Simulation summary

Calculations on an isolated C atom on a single MoSe2 layer with r2SCAN+rVV10 (remark: not checked against measurements; one such structure, met by chance) yield an adsorption energy from the free atom, once it has entered or rearranged the surface of -4.477 eV. With r2SCAN+rVV10, we obtain for an individual Zr atom on the (100) surface of Au (remark: this method missed its lab check on metal adatoms; probably depends on the cell's size; one such structure, met by chance) an adsorption energy from the free atom, once it has entered or rearranged the surface of -6.539 eV. With PBEsol, we obtain for a single W adatom at a close-packed step of Pd(100) (remark: the same calculation in r2SCAN+rVV10 missed its lab check on metal adatoms; one such structure, met by chance) an adsorption energy from the free atom, once it has entered or rearranged the surface of -9.531 eV. Calculations on an isolated Re atom on a single MoS2 layer with r2SCAN+rVV10 (remark: this method missed its lab check on metal adatoms; one such structure, met by chance) yield an adsorption energy from the free atom, once it has entered or rearranged the surface of -3.392 eV. With r2SCAN+rVV10, we obtain for a lone W adatom on bare wurtzite ZnO(10-10) (remark: this method missed its lab check on metal adatoms; a lower site may have been missed; one such structure, met by chance) an adsorption energy from the free atom, once it has entered or rearranged the surface of -5.660 eV. Calculations on a single W adatom on the Cu(111) surface alloy with 25 at.% Pb in the outermost layer with r2SCAN+rVV10 (remark: this method missed its lab check on metal adatoms; functionals disagree on its spin; the added element's arrangement is assumed; one such structure, met by chance) yield an adsorption energy from the free atom, once it has entered or rearranged the surface of -5.369 eV. With r2SCAN+rVV10, we obtain for a single Pt adatom on Al(111) under 1.5% of biaxial tension (remark: this method missed its lab check on metal adatoms; one such structure, met by chance) an adsorption energy from the free atom, once it has entered or rearranged the surface of -7.224 eV. Calculations on a lone Ti adatom on stepped Pt(111) at the B step (triangular microfacet) with PBEsol (remark: the same calculation in r2SCAN+rVV10 missed its lab check on metal adatoms; one such structure, met by chance) yield an adsorption energy from the free atom, once it has entered or rearranged the surface of -8.195 eV. Calculations on a single Hf adatom on monolayer MoTe2 with r2SCAN+rVV10 (remark: this method missed its lab check on metal adatoms; one such structure, met by chance) yield an adsorption energy from the free atom, once it has entered or rearranged the surface of -4.607 eV.